r2SCAN+U gives Ba₂F₁₀V₃ (C2/m, No. 12) a DOS effective mass m_d* of the conduction band of 0.54 m_e, an effective conduction band density of states (300 K) of 9.9e+18 cm^-3, a gap to the next-higher conduction band in the same spin channel of 0.41 eV, a m_h* (DOS) of 26 m_e, a VB effective density of states at 300 K of 3.3e+21 cm^-3 and an E(VB) − E(VB−1) in the spin channel of the valence-band maximum of 0.07 eV.